Calculations on a regular Si-O bond near the interface of monoclinic HfO2(001) on amorphous SiO2 (0.6 Å into the amorphous SiO2 from interface 1, total charge 0, reaction: Si-O + HF → Si-F + H-O) with HISS (remark: one path at one site in one model; the bonds that change differ from those named; an end point may not be fully relaxed; not checked against measurements) yield an E$_{IS}$ relative to neutral site + HF(g) of -0.32 eV, a transition-state energy relative to the isolated neutral site and gas-phase HF of 1.57 eV and a final-state energy relative to the isolated neutral site and gas-phase HF of 0.45 eV.
Calculations on a normal Hf-O bond at the orthorhombic Hf$_{0.5}$Zr$_{0.5}$O$_{2}$(100)/amorphous SiO$_{2}$ interface (0.2 Å into the orthorhombic Hf0.5Zr0.5O2 from interface 1, total charge 0, reaction: among the atoms of Hf-O + HF, a step that breaks Zr-O, Hf-O, Hf-O, Hf-O, Si-O and F-H and forms Zr-O, Hf-O, Hf-O, Si-F and O-H) with r²SCAN (remark: one path at one site in one model; an end point may not be fully relaxed; not checked against measurements) yield an E$_{IS}$ relative to neutral site + HF(g) of -0.45 eV.
Calculations on a non-defective Si-O bond near the interface of a nitrided SiO$_{2}$ layer on Si(001) (0.9 Å into the amorphous SiO2 from interface 1, total charge 0, reaction: among the atoms of Si-O + HF, a step that breaks F-H and forms Si-F and O-H) with HSE (remark: one path at one site in one model; not checked against measurements) yield an E$_{IS}$ relative to neutral site + HF(g) of -0.14 eV and a final-state energy relative to the isolated neutral site and gas-phase HF of 0.95 eV.
Calculations on a regular Si-O bond near the interface of amorphous La2O3 on amorphous SiO2 (2.7 Å into the amorphous SiO2 from interface 1, total charge 0, reaction: among the atoms of Si-O + HF, a step that breaks La-F, La-O, La-O, La-O, La-F, O-Si and O-H and forms La-O, La-O, La-O, La-O, La-H, O-H and Si-F) with r2SCAN+rVV10 (remark: one path at one site in one model; may include a change elsewhere in the stack; not checked against measurements) yield an E$_{IS}$ relative to neutral site + HF(g) of -1.70 eV and a final-state energy relative to the isolated neutral site and gas-phase HF of -1.09 eV.
Calculations on an ordinary bond between two Ge atoms near the GeO$_{2}$/Ge(001) boundary in model 2 (0.0 Å into the Ge from interface 1, total charge 0, reaction: Ge-Ge + HF → Ge-F + H-Ge) with r²SCAN (remark: one path at one site in one model; may include a change elsewhere in the stack; not checked against measurements) yield an E$_{IS}$ relative to neutral site + HF(g) of -0.33 eV and a transition-state energy relative to the isolated neutral site and gas-phase HF of 1.49 eV.